{"formula": "Cl occupying the oxygen site in a-InGaZnO4 cooled from the melt at 270 K/ps", "case": "O site originally coordinated by two Zn at 1.87 and 1.98 Å and two In at 2.08 and 2.22 Å", "xc": "HISS", "remark": "a learned potential made the glass; not checked against measurements; one site in one model; includes a lasting rearrangement of the glass", "Fermi level, counted upwards from the conduction band minimum, at which the ion takes two electrons and parts into a neutral O vacancy and a distant ion (charge +1) [eV]": 0.21}